We ran TM on the (110) surface of TaCu2Al (space group P4/mmm) (10.1 Å film) and found that its N(E) within ~0.2 eV of E$_{F}$ is 0.613 states/eV per atom.
When orthorhombic B$_{8}$P$_{6}$SbAs (space group #38) is calculated with hybrid DFT (HSE06), the atomic volume is 12.5 Å3/atom.
We ran SCAN on Ru3Rh (space group P-6m2) and found that its N(E) within ~0.4 eV of E$_{F}$ is 0.839 states/eV per atom.
We ran DFT-PBEsol on a neutral interstitial B atom (B$_{i}$) in tetragonal intermetallic Fe$_{2}$Co$_{3}$Pd$_{3}$ (space group #115) (32-atom cell, from the pure elements) and found that its E$_{f}$ is 0.10 eV.